First-principles data

tetragonal ZrO2 (P42/nmc), clamped to the polar phase's (001) plane at -3% biaxial strain, in its own lowest orientation
functional: r2SCAN+rVV10
mass per unit volume: 6.218 g/cm3
effective polar optical phonon frequency: 240 1/cm

ditantalum nitride (P-3m1, trigonal), random substitution of tantalum by molybdenum, 12.1 per 100 lattice sites, or 18% of the Ta sites
functional: DFT (PBEsol)
remark: a cell changed shape, which a film might not allow
mass per unit volume: 14.8 g/cm3
volume dilatation referred to a perfect lattice of as many sites (uncertain by no less than 0.5 percentage points): -2.0 %

intermetallic Pt2Al3 (P-3m1, trigonal), antisite mixing between the sublattices, long-range order parameter 0.75, where 1 is ordered and 0 random
functional: DFT (PBEsol)
mass per unit volume: 9.65 g/cm3
volume dilatation referred to a perfect lattice of as many sites (uncertain by no less than 0.5 percentage points): 2.2 %

solid GeF4, molecular crystal, space group I-43m, 1 formula unit per primitive cell
functional: rev-vdW-DF2
volumetric mass density: 2.993 g/cm3
lattice constant: 5.484 Å
wavenumber of the softest optical mode at Γ: 113 1/cm

polar Pca2₁ orthorhombic HfO2, (011) film at 0% biaxial strain
functional: r2SCAN+rVV10
mass per unit volume: 10.560 g/cm3
effective polar optical phonon frequency: 312 1/cm

solid As4O6 (SMILES O1[As]2O[As]3O[As]1O[As](O2)O3), molecular crystal, space group Fd-3m, 2 formula units per primitive cell
functional: rev-vdW-DF2
volumetric mass density: 3.960 g/cm3
lattice constant: 10.990 Å
wavenumber of the softest optical mode at Γ: 78 1/cm

Ba-substituted polar orthorhombic ZrO2 with Ba on 6.25% of cation sites and 3.12% of the O sites vacant to compensate it, (111) film at +2% biaxial strain, one quasi-random Zr30Ba2O62 cell
functional: r2SCAN+rVV10
remark: the polar phase is strongly distorted
mass per unit volume: 5.924 g/cm3
effective polar optical phonon frequency: 232 1/cm

Be-substituted polar orthorhombic HfO2 with Be on 3.12% of cation sites and 1.56% of the O sites vacant to compensate it, (001) film at -2% biaxial strain, one quasi-random Hf31BeO63 cell
functional: r2SCAN+rVV10
mass per unit volume: 10.542 g/cm3
effective polar optical phonon frequency: 327 1/cm

solid Mo(C11H19N2)2(NtBu)2 (C11H19N2 has SMILES CC(C)(C)c1cc(C(C)(C)C)[n-]n1), molecular crystal, space group P21/c, 4 formula units per primitive cell
functional: rev-vdW-DF2
volumetric mass density: 1.175 g/cm3
cell edge length parallel to the unique axis: 10.833 Å

tantalum carbide (Fm-3m, cubic), random substitution of carbon by chlorine, 2.9 per 100 lattice sites, or 6% of the C sites
functional: DFT (PBEsol)
mass per unit volume: 14.3 g/cm3
volume dilatation referred to a perfect lattice of as many sites (uncertain by no less than 0.5 percentage points): 3.0 %

O-deficient monoclinic ZrO2 (P21/c) with 3.12% of O sites vacant and uncompensated, clamped to the polar phase's (111) plane at +2% biaxial strain, in its own lowest orientation, Zr32O62 cell
functional: r2SCAN+rVV10
mass per unit volume: 6.001 g/cm3
effective polar optical phonon frequency: 344 1/cm

solid Zn2(C6H19N4Si)2(Et)2 (C6H19N4Si has SMILES CN(C)[Si]([NH-])(N(C)C)N(C)C), molecular crystal, space group P21/c, 2 formula units per primitive cell
functional: rev-vdW-DF2
volumetric mass density: 1.379 g/cm3
cell edge length parallel to the unique axis: 18.064 Å